Calculations on anatase TiO2 ((112) film at -3% biaxial strain, space group C2/c) with r²SCAN+rVV10 (remark: not checked against measurements) yield a ΔE$_{strain}$ relative to the unstrained structure of 46.1 meV per formula unit and a mean of the two in-plane principal stresses (tension taken as positive) of -7.4 GPa.
Calculations on the perovskite modification of CaZrO$_{3}$ ((110) film, -2% biaxial epitaxial strain, Pnma) with DFT (PBEsol) (remark: not checked against measurements) yield a ΔE$_{strain}$ relative to the unstrained structure of 21.0 meV per formula unit and a mean of the two in-plane principal stresses (tension taken as positive) of -3.6 GPa.
With DFT (PBEsol), we obtain for the rutile modification of TiO$_{2}$ ((111) film strained 25% of the way to the lattice of RhO2, space group Imma) (remark: not checked against measurements; its symmetry isn't settled) a ΔE$_{strain}$ relative to the unstrained structure of 1.5 meV per formula unit, a mean of the two in-plane principal stresses (tension taken as positive) of -1.2 GPa, an ε$_{in}$-plane imposed through the basal lattice constant (tensile strain positive) of -0.68 % and an ε$_{in}$-plane imposed through lattice constant c (tensile strain positive) of 1.19 %.
With r²SCAN+rVV10, we obtain for perovskite NaTaO3 ((001) film at -3% biaxial strain, space group Pna21) (remark: not checked against measurements) a ΔE$_{strain}$ relative to the unstrained structure of 114.8 meV per formula unit and a mean of the two in-plane principal stresses (tension taken as positive) of -10.9 GPa.
With r²SCAN+rVV10, we obtain for MgO in the rock-salt structure with Be occupying 4 of the 16 Mg sites in the cell (0% biaxially strained (111) film, modeled by one quasi-random P1 supercell) (remark: not checked against measurements; for one orientation of the dopants) a ΔE$_{strain}$ relative to the unstrained structure of 0.0 meV per formula unit and a mean of the two in-plane principal stresses (tension taken as positive) of 0.0 GPa.